A surface Ru atom (bonded to O and 9 Ru, and to Cl of the adsorbate; 1.1 Å below the adsorbate-free surface's top heavy atom) beside reacted SiMe2Cl2 (split into C2H6ClSi (on O and Ru) and Cl (on Ru)) on Ru(0001) slab with an ordered (2×2) overlayer of O adatoms in threefold hcp positions (¼ monolayer) (θ = 0.99 nm⁻²) was studied in r²SCAN+rVV10 (remark: other products may be lower), where its Ru–O bond length equals 2.01 Å, its shortest Ru-Ru bond distance equals 2.58 Å, its length of the longest ruthenium–ruthenium bond equals 2.87 Å and its Ru–Cl bond length to the adsorbate equals 2.56 Å.